Calculated properties

1. Cu₂O₆PbTe [P1]: DFT-r2SCAN m_e* (5° from [101̄]) 0.88 m₀, m_e* (2° from [101]) 4.5 m₀
2. ZnV3O(PO4)3 [P21/m]: r2SCAN+U electron effective mass along [100] 39 m₀, electron effective mass along b 50 m₀
3. C14H15Cl2HgN3 [P-1]: r2SCAN+rVV10 electron effective mass along a direction 3° from [100] 5.0 m₀, m_e* (6° from [011̄]) 11 m₀
4. Li2CaSnBr6 [R3]: r2SCAN+rVV10 electron effective mass in the ab plane 1.0 m₀, electron effective mass along c 1.8 m₀
5. CaF₆RbTi [Imma]: r2SCAN+U electron effective mass along [100] 4.1 m₀
6. Fr₃O₈RbTe₂ [P3̄m1]: DFT-r2SCAN electron effective mass in the ab plane 0.55 m₀, electron effective mass along c 0.45 m₀
7. CsLaO₂ [P6₃/mmc]: DFT-r2SCAN electron effective mass in the ab plane 0.51 m₀, electron effective mass along c 0.74 m₀
8. BaC₄Ca₃O₁₂ [R32]: DFT-r2SCAN electron effective mass in the ab plane 1.4 m₀, electron effective mass along c 2.7 m₀
9. strontium chromite [P4/mbm]: r2SCAN+U electron effective mass in the ab plane 14 m₀, electron effective mass along c 11 m₀
10. Cl₁₀Mn₃Tl₄ [I4/mmm]: r2SCAN+U+rVV10 electron effective mass in the ab plane 0.43 m₀, electron effective mass along c 13 m₀
11. CdCr₂SSe₃ [Imm2]: DFT-r2SCAN electron effective mass along [100] 0.53 m₀, electron effective mass along b 0.62 m₀, electron effective mass along c 0.75 m₀
12. CeGaRbS₄ [P2₁/m]: r2SCAN+rVV10 electron effective mass along [100] 21 m₀, electron effective mass along b 35 m₀
13. CsNa₃P₄O₁₂·4H₂O [Imm2]: DFT-r2SCAN electron effective mass along [100] 0.52 m₀, electron effective mass along b 0.55 m₀, electron effective mass along c 0.57 m₀
14. Nd2(C3H2O6)3·6H2O [R32]: r2SCAN+rVV10 electron effective mass in the ab plane 48 m₀
15. Na2CeMnSe4 [P2/m]: DFT-r2SCAN electron effective mass along b 8.6 m₀
16. RbHgAsCl6 [P312]: r2SCAN+rVV10 electron effective mass in the ab plane 1.1 m₀, electron effective mass along c 1.4 m₀
17. C₁₂H₁₃N₃O₃ [P1̄]: r2SCAN+rVV10 m_e* (9° from [001]) 12 m₀, electron effective mass at 9° from the normal to the bc plane 25 m₀
18. Li3Sc2AlS6 [C2/m]: DFT-r2SCAN electron effective mass along a direction 5° from [100] 0.48 m₀, electron effective mass along b 0.50 m₀, electron effective mass along a direction 5° from the reciprocal axis c* 4.2 m₀
19. GdCrS3 [Pnma]: DFT-r2SCAN electron effective mass along b 0.40 m₀, electron effective mass along [100] 0.63 m₀, electron effective mass along c 0.80 m₀
20. AmCr₂La₃O₁₂V₂ [P2]: r2SCAN+U electron effective mass along a direction 11° from the reciprocal axis c* 20 m₀
21. FI₂La₂N [Ibam]: r2SCAN+rVV10 electron effective mass along [100] 0.54 m₀, electron effective mass along c 0.55 m₀, electron effective mass along b 4.1 m₀
22. CoPd₂Rb₂S₄ [Fmmm]: r2SCAN+rVV10 electron effective mass along [100] 0.65 m₀, electron effective mass along c 1.6 m₀, electron effective mass along b 2.6 m₀
23. Ag₂BiInS₄ [Pmn2₁]: r2SCAN+rVV10 electron effective mass along c 0.38 m₀, electron effective mass along [100] 0.49 m₀, electron effective mass along b 0.64 m₀
24. C₄H₄Mo₂N₂O₆ [Pbca]: r2SCAN+rVV10 electron effective mass along [100] 0.26 m₀, electron effective mass along c 0.45 m₀
25. Tl2Pb3US6 [C2/m]: r2SCAN+rVV10 m_e* (2° from [101]) 2.4 m₀, electron effective mass along b 3.0 m₀, m_e* (4° from [101̄]) 6.6 m₀
26. BO₆V₃ [Pnma]: r2SCAN+U electron effective mass along b 2.0 m₀, electron effective mass along [100] 39 m₀, electron effective mass along c 50 m₀
27. CrO₇Pb₂Te [P2₁/c]: DFT-r2SCAN m_e* (3° from [101]) 16 m₀, m_e* (11° from [101̄]) 20 m₀, electron effective mass along b 25 m₀
28. F₇HfTm [P2₁]: DFT-r2SCAN electron effective mass along b 1.6 m₀, electron effective mass along [100] 1.8 m₀, m_e* (⊥ ab) 29 m₀
29. ClI₂Sc₂ [C2/m]: r2SCAN+rVV10 electron effective mass along b 1.4 m₀, m_e* (4° from [101̄]) 3.1 m₀, m_e* (24° from [101]) 6.0 m₀
30. SrZnMn(PO4)2 [P-1]: r2SCAN+U electron effective mass along a direction 4° from [100] 0.46 m₀, effective mass of electrons (6° from the normal to the a–c plane) 0.51 m₀, m_e* (14° from [001]) 0.60 m₀
31. CsS₄SmTi [P2₁/m]: r2SCAN+rVV10 electron effective mass along b 1.0 m₀, electron effective mass along a direction 18° from [100] 5.3 m₀, electron effective mass along a direction 18° from the reciprocal axis c* 6.3 m₀
32. Sr3Fe2O5Br2 [I4/mmm]: r2SCAN+U+rVV10 electron effective mass in the ab plane 21 m₀